Computed values

| crystal | space group | case | theory | result |
|---|---|---|---|---|
| monoclinic Al₂As₅Ga₂In | Cm, monoclinic | - | DFT-PBE | CBM effective mass 0.04 m0 |
| monoclinic Al₃As₃GaSb (010) | Cm, monoclinic | d_slab = 10.2 Å | DFT (LDA) | average distance from each atom to its closest neighbor 2.450 Å; geometric slab thickness excluding atomic radii 9.009 Å; minimum interatomic distance 2.393 Å |